[DFT-HSE06] diamond cubic silicon, Se_Si-Te_Si pair, net spin 1 μB at charge +1 and 0 μB at charge 0 (remark: depends on the cell's size; such values missed their lab check): relaxation energy in charge state +1, from the equilibrium geometry of charge state 0 = 0.01 eV, Huang-Rhys parameter for charge state +1, from the relaxed geometry of charge state 0 = 0.88, energy of the effective phonon mode at charge +1, 1D configuration coordinate for the +1/0 transition = 16 meV, relaxation energy in charge state 0, from the equilibrium geometry of charge state +1 = 0.01 eV, Huang-Rhys parameter for charge state 0, from the relaxed geometry of charge state +1 = 0.85, energy of the effective phonon mode at charge 0, 1D configuration coordinate for the +1/0 transition = 16 meV
[r2SCAN with a full core hole] amorphous In-Ga-Zn-O (In:Ga:Zn = 2:1:3), O atom (neighbours Zn at 1.86 Å (which has 3 O), In at 2.15 Å (6 O), In at 2.17 Å (6 O), In at 2.31 Å (5 O); 2.54 Å from the defect) at an O vacancy (charge 0; the missing O was bonded to 2 In, 1 Ga and 1 Zn; nearest metals Ga at 1.7 Å, In at 2.1 Å, In at 2.4 Å, Zn at 2.7 Å and Zn at 2.9 Å), 1 eV broadening, energy scale calibrated to ZnO's measured peak (remark: such values missed their lab check; a learned potential made the glass; it may ionize in a larger cell): O K-edge XANES onset energy at σ = 0.25 Mb = 531.72 eV, normalized first moment of the O K-edge XAS spectrum over 528–548 eV = 538.60 eV, O K-edge XANES peak energy (peak 1 of 3) = 534.1 eV, position of the 2nd of 3 oxygen K-edge absorption peaks = 536.9 eV, E_peak (O K-edge absorption, peak 3 of 3) = 541.6 eV
[DD-RSH-CAM] α-arsenic telluride (C2/m), Gd_As, on the 4i site with 3 Te neighbours at a mean 2.67 Å: r_min(Gd–Te), charge state q = 0 = 3.05 Å, Gd off-site displacement, q = 0 = 0.83 Å
[DFT-HSE06] zinc-blende GaAs (F-43m), B on Ga's site next to a vacancy of Ga, charge 0, spin 3/2, about Cs symmetry, nucleus: As with 4 Ga at 2.45 to 2.47 Å, 8.35 Å from the atom with the most spin (remark: the ground state is unsure; the isotropic part lacks core polarization; in a test radical the isotropic part was over 25% off the all-electron value): smallest-magnitude principal value of the ⁷⁵As hyperfine tensor = 4.59 MHz, intermediate-magnitude principal value of the ⁷⁵As hyperfine tensor = 5.00 MHz, ⁷⁵As hyperfine principal component Azz (largest in magnitude) = 20.3 MHz
[LAK on r2SCAN geometries] amorphous In-Ga oxide (In:Ga = 3:1), In atom (neighbours O at 2.11, 2.16, 2.16, 2.20, 2.20 and 2.24 Å; nearest metal In at 3.17 Å; 2.71 Å from the defect) at interstitial H (charge +1; as a hydroxyl; nearest metals In at 2.5 Å, In at 2.7 Å, In at 2.9 Å, In at 3.0 Å and In at 3.1 Å) (remark: such values missed their lab check, which had only other elements; a learned potential made the glass): ¹¹⁵In NMR quadrupolar coupling parameter C_Q = -147 MHz, asymmetry parameter of the nuclear quadrupole interaction = 0.59
[r2SCAN on r2SCAN+rVV10 geometries] pristine bixbyite-type In₂O₃(111), F atom (bonded to 2 In of the surface) of reacted SiF4 (split into F3Si (on O) and F (on In)), coverage 0.56 per nm² (remark: other products may be lower): initial-state Bader charge of F (no core hole) = -0.79 e, QTAIM charge of F in the presence of the core hole, including the hole's charge = -0.03 e, adsorbate's uptake of Bader electrons in response to core ionisation (overstates the charge transfer) = 0.23
[PBEsol + harmonic transition-state theory on rescaled r2SCAN geometries and vibrations] titanium disilicide (Cmcm), Cl diffusing interstitially, on the way Cl takes a site of Si and pushes that atom out, in the fastest direction, along [001], under 1 bar of Cl2, as if the solution stayed dilute and no compound formed (remark: not checked against measurements; one hop wasn't confirmed by a DFT saddle, so a barrier may be higher; reaching this path from the most stable site may cost more): log10 P (permeability in atoms/m/s, T = 100 °C) = -72.2, log10 P (permeability in atoms/m/s, T = 400 °C) = -32.0, log10 P (permeability in atoms/m/s, T = 800 °C) = -13.4
[DFT-PBEsol] titanium nitride (Fm-3m), (335) surface plane, unreconstructed, vicinal to Ti-ended (111), second lowest-energy edge termination in PBEsol at midway chemical potentials, whose least coordinated atom is Ti with 3 neighbours, with 0.33 more N atoms per period than the crystal and its terraces would have (remark: not checked against measurements): surface energy (chemical potentials midway between the pure elements' limits) = 3.5 J/m²
[r2SCAN on HSE06 geometries] wurtzite AlN (P63mc), Pd on Al's site, charge 0, spin 3/2, about C3v symmetry, nucleus: Al with 4 N at 1.86 to 1.90 Å, 3.14 Å from the atom with the most spin, mean of 6 alike (remark: the isotropic part lacks core polarization): ²⁷Al isotropic hyperfine coupling constant = -0.99 MHz, ²⁷Al dipolar hyperfine coupling b (A∥ = a_iso + 2b) = 0.43 MHz
[dielectric-dependent r2SCAN hybrid on r2SCAN geometries] silicon carbide (P6₃mc), Ta on Si's site at the C core of the basal 90° Shockley partial, 4H polytype, Burgers vector 1/3⟨1-100⟩, line along ⟨11-20⟩, glide plane (0001), core structure: glide set, with the single-period reconstruction, one defect per 12.3 Å of line (remark: the same calculation in r2SCAN missed its lab check in Si): defect–dislocation binding energy at midgap EF, q = 0 at the core and q = +1 in the bulk, positive for attraction = 1.62 eV
[rev-vdW-DF2] the reaction H2* + O* → OH* + H* on Si-terminated Mo3Si(110) precovered with 14.8 O per nm², 1.35 nm² cell (remark: this method missed its lab check on clean surfaces' barriers; the surface itself rearranges; the layer rearranges into a higher form than its reference, and a lower one may exist; the layer has a lower arrangement that the search missed): activation energy of the reverse reaction from the separately adsorbed products = 2.66 eV
[r2SCAN+rVV10] α-cristobalite SiO2(101) with 4.9 single silanols per nm², band of the Mo-Cl stretch of Cl bonded to Mo (one mode per cell) at the reacting site after the step O-MoCl3(OH)* + H2O → O-MoCl2(OH)2* + HCl (earlier: MoCl5 binds at O-H and loses Cl as HCl, then H2O replaces the grafted group's Cl with OH, releasing HCl), 1.6 nm² cell (remark: such values missed their lab check in r2SCAN+rVV10; the product may have lower forms): ν̃_harm = 408 cm^-1, harmonic wavenumber with deuterium substituted for hydrogen = 412 cm^-1